{"compound": "amorphous Ga-Zn mixed oxide with a molar Ga-to-Zn ratio of 5:1", "system": "O atom (bonded to 2 Ga and 1 Zn; 2.80 Å from the defect) at an O vacancy holding one H (charge -1; as H on metal; the missing O was bonded to 3 Ga; nearest metals Ga at 1.3 Å, Ga at 2.0 Å, Ga at 2.4 Å, Ga at 3.0 Å and Ga at 3.5 Å)", "method": "LAK on r²SCAN geometries", "remark": "such values missed their lab check; a learned potential made the glass; metals trap two of the electrons, and in HSE06 such forms are almost never as stable as charge +1", "quadrupole coupling C_Q of ¹⁷O [MHz]": 4.64}
{"compound": "amorphous In-Ga-Zn-O (In:Ga:Zn = 5:1:3)", "system": "O atom (neighbours Ga at 1.84 Å (which has 4 O), Zn at 1.96 Å (4 O), In at 2.01 Å (5 O); 2.9 Å from the defect) at an O vacancy holding one H (charge +1; as H on metal; the missing O was bonded to 2 In and 2 Zn; nearest metals Zn at 1.7 Å, In at 2.5 Å, In at 2.7 Å, Zn at 2.8 Å and Ga at 3.1 Å)", "method": "r²SCAN", "remark": "such values missed their lab check; a learned potential made the glass; includes a lasting rearrangement of the glass", "quadrupole coupling C_Q of ¹⁷O [MHz]": 4.69, "field-gradient asymmetry η": 0.48}
{"compound": "InGaZnO4 with an amorphous structure", "system": "O atom (bonded to 2 In and 2 Ga; 3.84 Å from the defect) at interstitial H (charge +1; as a hydroxyl; nearest metals Ga at 2.3 Å, Zn at 2.6 Å, In at 2.8 Å, In at 2.9 Å and In at 3.0 Å)", "method": "LAK on r²SCAN geometries", "remark": "such values missed their lab check; a learned potential made the glass; includes a lasting rearrangement of the glass", "quadrupole coupling C_Q of ¹⁷O [MHz]": -3.03}
{"compound": "amorphous In-Ga-Zn-O (In:Ga:Zn = 1:1:4)", "system": "O atom (bonded to 1 Ga and 3 Zn; 3.52 Å from the defect) at interstitial H (charge +1; as a hydroxyl; nearest metals Zn at 2.5 Å, Zn at 2.5 Å, In at 2.6 Å, Zn at 2.7 Å and In at 2.7 Å)", "method": "LAK on r²SCAN geometries", "remark": "such values missed their lab check; a learned potential made the glass; includes a lasting rearrangement of the glass", "quadrupole coupling C_Q of ¹⁷O [MHz]": -3.72}
{"compound": "amorphous In-Ga-Zn oxide (In:Ga:Zn = 1:3:6)", "system": "O atom (bonded to 1 Ga and 2 Zn at 1.81 to 1.96 Å), defect-free, quenched sample 4", "method": "HSE06 on r²SCAN geometries", "remark": "such values missed their lab check; a learned potential made the glass", "quadrupole coupling C_Q of ¹⁷O [MHz]": 5.00}
{"compound": "amorphous Ga-Zn mixed oxide with a molar Ga-to-Zn ratio of 2:1", "system": "O atom (bonded to 2 Ga and 1 Zn at 1.81 to 2.03 Å), quenched, defect-free, sample ID 1", "method": "HSE06 on r²SCAN geometries", "remark": "such values missed their lab check; a learned potential made the glass", "quadrupole coupling C_Q of ¹⁷O [MHz]": 4.25}
{"compound": "amorphous In-Ga-Zn-O (In:Ga:Zn = 3:1:2)", "system": "O atom (bonded to 2 In and 2 Zn at 1.96 to 2.14 Å), quenched, defect-free, sample ID 5", "method": "LAK on r²SCAN geometries", "remark": "such values missed their lab check; a learned potential made the glass", "quadrupole coupling C_Q of ¹⁷O [MHz]": -2.13}
{"compound": "amorphous In-Ga-Zn-O (In:Ga:Zn = 2:1:2)", "system": "O atom (bonded to 2 In, 1 Ga and 1 Zn; 3.19 Å from the defect) at an O vacancy holding two H (charge 0; as two H on metals; the missing O was bonded to 2 In and 2 Zn; nearest metals In at 2.2 Å, In at 2.2 Å, Zn at 2.6 Å, Zn at 3.1 Å and In at 3.7 Å)", "method": "LAK on r²SCAN geometries", "remark": "such values missed their lab check; a learned potential made the glass", "quadrupole coupling C_Q of ¹⁷O [MHz]": -1.75}
{"compound": "amorphous In-Ga-Zn-O (In:Ga:Zn = 4:1:1)", "system": "O atom (bonded to 2 In, 1 Ga and 1 Zn; 2.68 Å from the defect) at interstitial H (charge -1; as H on metal; nearest metals In at 1.8 Å, Zn at 2.1 Å, In at 2.6 Å, Zn at 2.8 Å and In at 3.0 Å)", "method": "r²SCAN", "remark": "such values missed their lab check; a learned potential made the glass; usually not the lowest form at this charge", "quadrupole coupling C_Q of ¹⁷O [MHz]": 2.81, "field-gradient asymmetry η": 0.76}
{"compound": "amorphous In-Ga-Zn-O (In:Ga:Zn = 2:1:3)", "system": "O atom (bonded to 2 Ga and 2 Zn; 2.80 Å from the defect) at interstitial H (charge +1; as a hydroxyl; nearest metals Zn at 2.3 Å, In at 2.3 Å, Zn at 2.4 Å, Ga at 2.7 Å and Zn at 3.0 Å)", "method": "LAK on r²SCAN geometries", "remark": "such values missed their lab check; a learned potential made the glass", "quadrupole coupling C_Q of ¹⁷O [MHz]": 2.15}
{"compound": "amorphous In-Ga-Zn-O (In:Ga:Zn = 4:2:3)", "system": "O atom (bonded to 3 In and 1 Zn at 2.06 to 2.18 Å), quenched, defect-free, sample ID 6", "method": "r²SCAN with semicore states", "remark": "such values missed their lab check; a learned potential made the glass", "quadrupole coupling C_Q of ¹⁷O [MHz]": -3.05}
{"compound": "Ga2O3 with an amorphous structure", "system": "O atom (bonded to 3 Ga at 1.85 to 1.89 Å), quenched, defect-free, sample ID 2", "method": "HSE06 on r²SCAN geometries", "remark": "such values missed their lab check; a learned potential made the glass", "quadrupole coupling C_Q of ¹⁷O [MHz]": 5.58}
{"compound": "amorphous In-Ga-Zn-O (In:Ga:Zn = 2:1:1)", "system": "O atom (bonded to 1 In, 1 Ga and 1 Zn; 3.45 Å from the defect) at interstitial H (charge -1; as H on metal; nearest metals Ga at 1.9 Å, In at 2.0 Å, Zn at 2.5 Å, In at 3.0 Å and In at 3.1 Å)", "method": "r²SCAN", "remark": "such values missed their lab check; a learned potential made the glass; usually not the lowest form at this charge", "quadrupole coupling C_Q of ¹⁷O [MHz]": 4.11, "field-gradient asymmetry η": 0.43}
{"compound": "amorphous In-Ga oxide (In:Ga = 2:1)", "system": "O atom (of a hydroxyl; neighbours Ga at 1.98 Å (which has 5 O), Ga at 2.10 Å (5 O), In at 2.14 Å (6 O); H at 1.005 Å; 1.01 Å from the defect) at interstitial H (charge +1; as a hydroxyl; nearest metals Ga at 2.5 Å, Ga at 2.6 Å, In at 2.7 Å, In at 2.8 Å and In at 2.9 Å)", "method": "LAK on r²SCAN geometries", "remark": "such values missed their lab check; a learned potential made the glass", "quadrupole coupling C_Q of ¹⁷O [MHz]": -4.56, "field-gradient asymmetry η": 0.30}
{"compound": "amorphous In-Ga-Zn-O (In:Ga:Zn = 1:1:2)", "system": "O atom (bonded to 2 Ga and 1 Zn; to 1 Ga and 2 Zn without the defect; 2.66 Å from the defect) at an O vacancy holding one H (charge -1; as H on metal; the missing O was bonded to 2 In and 2 Zn; nearest metals In at 1.7 Å, Zn at 1.9 Å, Zn at 2.0 Å, Zn at 2.6 Å and Zn at 3.3 Å)", "method": "r²SCAN", "remark": "such values missed their lab check; a learned potential made the glass; it may ionize in a larger cell; metals trap two of the electrons, and in HSE06 such forms are almost never as stable as charge +1; includes a lasting rearrangement of the glass; the sign means little, as η is near 1", "quadrupole coupling C_Q of ¹⁷O [MHz]": 4.42, "field-gradient asymmetry η": 0.92}
{"compound": "amorphous In-Zn mixed oxide with a molar In-to-Zn ratio of 1:1", "system": "O atom (bonded to 1 In and 3 Zn; 2.87 Å from the defect) at interstitial H (charge -1; as H on metal; nearest metals Zn at 1.7 Å, In at 1.9 Å, Zn at 2.5 Å, Zn at 3.2 Å and In at 3.3 Å)", "method": "HSE06 on r²SCAN geometries", "remark": "such values missed their lab check; a learned potential made the glass; usually not the lowest form at this charge", "quadrupole coupling C_Q of ¹⁷O [MHz]": 2.89}
{"compound": "amorphous In-Ga-Zn-O (In:Ga:Zn = 3:1:1)", "system": "O atom (bonded to 3 In and 1 Zn at 1.97 to 2.30 Å), quenched, defect-free, sample ID 3", "method": "HSE06 on r²SCAN geometries", "remark": "such values missed their lab check; a learned potential made the glass", "quadrupole coupling C_Q of ¹⁷O [MHz]": 2.58}
{"compound": "amorphous In-Ga oxide (In:Ga = 1:1)", "system": "O atom (bonded to 1 In and 2 Ga at 1.80 to 2.24 Å), defect-free, quenched sample 3", "method": "r²SCAN", "remark": "such values missed their lab check; a learned potential made the glass; the sign means little, as η is near 1", "quadrupole coupling C_Q of ¹⁷O [MHz]": 4.48, "field-gradient asymmetry η": 0.90}
{"compound": "amorphous In-Ga-Zn-O (In:Ga:Zn = 1:2:1)", "system": "O atom (bonded to 1 In, 1 Ga and 1 Zn; 3.49 Å from the defect) at interstitial H (charge -1; as a hydroxyl; nearest metals Ga at 2.5 Å, Ga at 2.6 Å, Zn at 2.6 Å, In at 2.8 Å and Ga at 2.8 Å)", "method": "HSE06 on r²SCAN geometries", "remark": "such values missed their lab check; a learned potential made the glass; it may ionize in a larger cell; metals trap two of the electrons, and in HSE06 such forms are almost never as stable as charge +1", "quadrupole coupling C_Q of ¹⁷O [MHz]": 5.52}
{"compound": "amorphous In-Zn oxide (In:Zn = 1:5)", "system": "O atom (neighbours Zn at 1.90 Å (which has 4 O), Zn at 1.93 Å (4 O), In at 2.04 Å (4 O); 2.77 Å from the defect) at an O vacancy holding two H (charge 0; as two H on metals; the missing O was bonded to 3 In; nearest metals In at 2.0 Å, In at 2.3 Å, In at 2.8 Å, Zn at 3.5 Å and Zn at 3.6 Å)", "method": "LAK on r²SCAN geometries", "remark": "such values missed their lab check; a learned potential made the glass", "quadrupole coupling C_Q of ¹⁷O [MHz]": 4.29, "field-gradient asymmetry η": 0.38}
{"compound": "amorphous Ga-Zn mixed oxide with a molar Ga-to-Zn ratio of 1:1", "system": "O atom (bonded to 3 Ga; 3.68 Å from the defect) at an O vacancy holding two H (charge +2; as one H on metal and a hydroxyl; the missing O was bonded to 2 Ga and 2 Zn; nearest metals Ga at 1.8 Å, Zn at 2.6 Å, Zn at 2.9 Å, Ga at 3.0 Å and Zn at 3.1 Å)", "method": "HSE06 on r²SCAN geometries", "remark": "such values missed their lab check; a learned potential made the glass", "quadrupole coupling C_Q of ¹⁷O [MHz]": 5.78}
{"compound": "In2O3 with an amorphous structure", "system": "O atom (bonded to 3 In; to 4 In without the defect; 3.36 Å from the defect) at an O vacancy (charge 0; the missing O was bonded to 4 In; nearest metals In at 1.8 Å, In at 2.0 Å, In at 2.6 Å, In at 3.0 Å and In at 3.7 Å)", "method": "LAK on r²SCAN geometries", "remark": "such values missed their lab check; a learned potential made the glass; it may ionize in a larger cell", "quadrupole coupling C_Q of ¹⁷O [MHz]": 3.00}